| Formula | Symmetry | Method | Result |
|---|---|---|---|
| CuAlW2O8 | P2/c | r2SCAN | V_zz at the Cu nucleus 1.28 ×10²¹ V/m²; η_Q(Cu) 0.45; size of the Cu NMR quadrupolar coupling C_Q 6.81 MHz; frequency of the uppermost Cu NQR line 3.52 MHz; V_zz at the Al nucleus -1.10 ×10²¹ V/m²; η_Q(Al) 0.54 |
| triclinic ZnIn2Te2Se2 | P1, No. 1 | r2SCAN+rVV10 | shear modulus 18.3 GPa; Young's modulus of elasticity 46.7 GPa; Poisson's ratio σ 0.27; D_calc 5.58 g/cm3; incompressibility K 34.2 GPa; A_U 1.3 |
| hexagonal Mg14ZrZn | P-6m2, No. 187 | r2SCAN | Re(ε) at 633 nm -24; ε_2 at 633 nm 20 |
| rhombohedral TlIn2AcI6 | R3, No. 146 | r2SCAN+rVV10 | energy above the convex hull 91 meV/atom; cohesive energy 3.02 eV per atom; D_calc 4.98 g/cm3; ΔE_f with SOC -0.968 eV per atom |
| rhombohedral Yb3Pt4 | R-3, No. 148 | r2SCAN | net magnetization 0.00 Bohr magnetons per atom |
| orthorhombic LaCoN3 | Cmmm, No. 65 | r2SCAN | ⟨V_Bader⟩(La) 18.7 Å^3; ⟨V_Bader⟩(Co) 11.9 Å^3; ⟨V_Bader⟩(N) 11.3 Å^3 |
| Ba2NiPt4Ge3 | P-4m2 | r2SCAN | largest sphere-integrated spin magnetic moment 0.80 μB |
| YRhBi | Pnma | r2SCAN | bare conduction-electron plasma energy E_p 3.59 eV; minimum unscreened plasma energy over polarizations 3.15 eV; energy of the lowest-lying plasmon 15.53 eV; α_s (opaque sample) 52 %; T_lum (film thickness 10 nm) 32 %; bandwidth of hyperbolic dispersion 0.00 eV |
| orthorhombic Sr2Mo2O5N | Pmmm, No. 47 | r2SCAN+U | PDOS(E_F) of strontium 4d orbitals per eV per atom of Sr 0.037; PDOS(E_F) of molybdenum 4d orbitals per eV per atom of Mo 0.57; PDOS(E_F) of oxygen 2p orbitals per eV per atom of O 0.12; PDOS(E_F) of nitrogen 2p orbitals per eV per atom of N 0.11 |
| Ba2AgAu3In4 | P-4m2 | r2SCAN | D_calc 9.01 g/cm3 |
| tetragonal Fr2AuO2 | I4/mmm, No. 139 | r2SCAN+rVV10 | V_zz at the Fr nucleus 13.8 ×10²¹ V/m²; η_Q(Fr) 0.04; V_zz at the O nucleus -9.41 ×10²¹ V/m²; η_Q(O) 0.03; size of the O NMR quadrupolar coupling C_Q 5.83 MHz; frequency of the uppermost O NQR line 1.75 MHz |
| rhombohedral Li4Pu3ZrS8 | R-3m, No. 166 | r2SCAN | net magnetization 1.00 Bohr magnetons per atom |